First-principles data

gas-phase dissociation TiF4(PMe3)⁺ (in loosely held pieces) → TiF4 + PMe3⁺; ωB97M-V//ωB97X-D3(BJ) (remark: not checked against measurements); dissociation energy at 0 K: 0.49 eV
transition state for gas-phase addition of CH<sub>3</sub>OH to MoO<sub>2</sub>F<sub>2</sub> to form MoO(CH<sub>3</sub>O)(OH)F<sub>2</sub>, singlet path; ωB97X-D3(BJ); H-O distance (breaking bond): 1.26 Å; H-O Mayer bond order (breaking bond): 0.38; Mo-O distance (forming bond): 2.07 Å; Mo-O Mayer bond order (forming bond): 0.61; H-O distance (forming bond): 1.18 Å; H-O Mayer bond order (forming bond): 0.51
Fe-doped polar orthorhombic ZrO<sub>2</sub> (Pca2₁) with Fe on 6.25% of cation sites and charge-compensating vacancies on 1.56% of O sites, stress-free, one quasi-random Zr30Fe2O63 cell, single domain, axis 1 the long one and 3 along the polarization as counted from fluorite; DFT (PBEsol) (remark: not checked against measurements); piezoelectric constant d33: -1.6 pm/V; piezoelectric constant d31: -2.2 pm/V; piezoelectric constant d32: -3.4 pm/V; piezoelectric constant d15: -3.0 pm/V; piezoelectric constant d24: 12.3 pm/V; piezoelectric constant d33,f of a clamped film (along c): -3.42 pm/V
In-Zn-O in the amorphous phase (In:Zn at. ratio 1:2), In atom (with a share of the trapped electrons; neighbours O at 2.17, 2.20, 2.34 and 2.45 Å; nearest metal Zn at 2.68 Å; 2.53 Å from the defect) at interstitial H (charge -1; as a hydroxyl; nearest metals Zn at 2.5 Å, Zn at 2.5 Å, In at 2.5 Å, Zn at 2.6 Å and Zn at 2.8 Å); HSE06 ΔSCF on r2SCAN geometries (remark: not checked against measurements; a learned potential made the glass; metals trap two of the electrons, and in HSE06 such forms are almost never as stable as charge +1; without the cell's charged background, about 0.2 eV higher per unit of positive charge); core-level In 3d binding-energy shift (relative to its element's mean in the defect-free film): 0.01 eV
Al<sub>0.67</sub>Sc<sub>0.33</sub>N (wurtzite), Mg content 4.17% and Si content 4.17% of cation sites, stress-free, one quasi-random Al28Sc16Si2Mg2N48 cell; r2SCAN meta-GGA; longitudinal sound speed along c at open circuit: 8.76 km/s
5-atom palladium nucleus on clean TiN(111) (Ti-terminated), lowest form found, unreacted with the surface; DFT (PBEsol) (remark: the same calculation in r2SCAN+rVV10 missed its lab check; includes a change of the slab's own moment; a larger cell may hold a lower, longer shape; the slab's magnetism may be an artefact); energy per atom relative to the bulk metal: -0.80 eV; binding energy per atom against free atoms (positive if bound): 5.25 eV; energy to split into adsorbed clusters of 3 and 2 atoms: 0.47 eV
oxygen vacancy (V_O) in amorphous gallium zinc oxide with Ga:Zn = 2:1, 168-atom sample no. 3; r2SCAN meta-GGA (remark: a learned potential made the glass; not checked against measurements); mean energy over all O sites, relative to the most stable form found (charge +2, each only locally relaxed): 2.14 eV; standard deviation of the energy over all O sites (charge +2, each only locally relaxed): 0.96 eV
Mg at the Σ5 symmetric tilt grain boundary on the (310) plane with [001] tilt axis in fcc Cu, one solute atom per 0.81 nm²; RPBE (remark: the same calculation in r2SCAN missed its lab check); segregation energy from a substitutional site in bulk Cu (negative if bound) (most stable site): -0.79 eV
O<sub>2</sub>/CoSi<sub>2</sub>(111), clean surface, Si-Co-Si trilayer termination, coverage 0.91 per nm², reacted: split into 2 × O (on Si), 1 O-O bond opened; vdW-DF2 (remark: not checked against measurements; other products may be lower); reactive adsorption energy from the gas (negative if exothermic): -5.92 eV
4-atom In cluster on Ru(0001), with a full layer of H in fcc hollows, unreacted with the surface; r2SCAN+rVV10 (remark: this method missed its lab check); energy of the heaped or upright form less the flat-lying form: 0.32 eV
gaseous Bi(NH2)2⁻, singlet, anion of: diamidobismuth; ωB97X-D3(BJ); zero-point energy: 1.348 eV; lowest harmonic wavenumber: 156 cm-1; highest harmonic wavenumber: 3604 cm-1
CdTe (F-43m, No. 216), intrinsic stacking fault on (111), under 2% tensile biaxial strain in the plane; r2SCAN meta-GGA (remark: not checked against measurements); fault energy: 11.4 mJ/m²
amorphous InGaZnO4 with 6.9 OH per nm², etch step HF(g) → F (on 1 In) + H (on 1 O) (HF splitting its H-F bond, starting over Zn and O), 1.16 nm² cell; ωB97M-V//r2SCAN+rVV10 (remark: not checked against measurements; one patch of a glass that a learned potential made; the surface is metastable, as it has a lower form); adsorption energy before reaction (negative if bound): -0.75 eV; reaction energy (from the separated reactants to the product): -0.72 eV
MoCl<sub>2</sub>(a) + H(a) → MoCl(a) + HCl(a) reaction on the Si-terminated (10-11) slab of hexagonal MoSi<sub>2</sub>; rev-vdW-DF2 (remark: this method missed its lab check; a bond is so stretched that an adsorbate may be little more than its pieces; the saddle is only one stage's, and another may be higher; the path may not begin at the reactant's pose; DFT didn't follow the whole path); activation barrier from the separately adsorbed reactants: 1.23 eV
AlRu (Pm-3m, No. 221), vacancy-assisted magnesium migration, on Al's site, paired with a vacancy of Al; optB86b-vdW on r2SCAN geometries (remark: not checked against measurements; a structure wasn't relaxed in its final electronic state; an upper bound; activation energies built on it missed their lab check); migration barrier (in all three dimensions): 3.19 eV; top of the highest hop in which the guest moves (above the lowest guest-vacancy pair): 3.07 eV
Ni2Si (Pnma), C migration by the interstitial mechanism; r2SCAN meta-GGA (remark: not checked against measurements); migration barrier for diffusion in three dimensions (without zero-point energy): 1.46 eV; migration barrier for diffusion in three dimensions (with zero-point energy): 1.43 eV
Si(100)-(2×1), with one OH and one H on each dimer, and every OH on the same side of the row, surface O atom (bonded to Si, and to Hf of the adsorbate; level with the adsorbate-free surface's top heavy atom) beside the adsorbed product of the step O-H* + Hf(NEtMe)4 → O-Hf(NEtMe)3* + HNEtMe, coverage 0.85 per nm²; r2SCAN on r2SCAN+rVV10 geometries (remark: the product may have lower forms); Bader charge of O (ground state): -1.48 e; Bader charge of O (with the core hole, counting its charge): -0.88 e
an isolated pair of neutral Mo and Ir atoms, lowest electronic state found, the interaction energy over the bare nuclei's repulsion; scalar-relativistic r2SCAN (remark: not checked against measurements; lacks spin-orbit coupling, which matters here); screening function (1.8 Å apart): -5.05e-05; screening function (2 Å apart): -0.000142
4H-SiC, interstitial nitrogen (N<sub>i</sub>), 4H polytype, charge +2, spin 1/2, about Cs symmetry, nucleus: Si with 4 C at 1.84 to 1.90 Å, 2.65 Å from the atom with the most spin; HSE06 hybrid DFT; net spin on the atom (in its Voronoi cell): 0.058 electrons; net s spin on the atom (in its PAW sphere): 0.005 electrons; net p spin on the atom (in its PAW sphere): 0.038 electrons; net d spin on the atom (in its PAW sphere): 0.009 electrons
gaseous GaBr2(NCMe), name: (acetonitrile)dibromogallium; ωB97M-V//ωB97X-D3(BJ) (remark: not checked against measurements); adiabatic ionization energy: 6.21 eV
Al<sub>0.67</sub>Sc<sub>0.33</sub>N (wurtzite), Zn content 2.08% and Ti content 2.08% of cation sites, stress-free, one quasi-random Al30Sc16TiZnN48 cell; r2SCAN+rVV10; mean Born effective charge of Al (perpendicular to c): 2.66 e; mean Born effective charge of Al (along c): 2.78 e; mean Born effective charge of Sc (perpendicular to c): 3.00 e; mean Born effective charge of Sc (along c): 3.27 e; mean Born effective charge of Zn (perpendicular to c): 1.77 e; mean Born effective charge of Zn (along c): 1.90 e
alpha-Al<sub>2</sub>O<sub>3</sub>, antimony substitutional on aluminum (SbAl), charge +1, spin 1/2, about C3 symmetry, nucleus: Sb with 6 O at 2.03 to 2.11 Å, part of the defect and with the most spin; PBEsol on HSE06 geometries (remark: this charge is never the stable one; the isotropic part lacks core polarization; in a test radical the isotropic part was over 25% off the all-electron value); isotropic ¹²¹Sb hyperfine coupling a: 15817 MHz; axial ¹²¹Sb hyperfine coupling b (A∥ = a + 2b): 33.7 MHz
monoclinic ZrO<sub>2</sub>, platinum substitutional on zirconium (PtZr), in its lowest form at each charge; HSE06 hybrid DFT (remark: the supercell may bias an open shell's anisotropy; not checked against measurements); change in formation energy at a hydrostatic volume change of -1.5% (charge +1, Fermi level at the valence band top): 7 meV; change in formation energy at a hydrostatic volume change of +1.5% (charge +1, Fermi level at the valence band top): -14 meV; change in formation energy at -2% biaxial strain in the (001) plane (charge +1, Fermi level at the valence band top): -363 meV; change in formation energy at +2% biaxial strain in the (001) plane (charge +1, Fermi level at the valence band top): 218 meV; change in formation energy at -1% strain under uniaxial stress along [100] (charge +1, Fermi level at the valence band top): -20 meV; change in formation energy at +1% strain under uniaxial stress along [100] (charge +1, Fermi level at the valence band top): 18 meV
Ag (Fm-3m, No. 225), slip by 1/2[1-10] on (111); PBEsol on r2SCAN geometries (remark: not checked against measurements); unstable stacking fault energy (relaxed only along the normal): 367 mJ/m²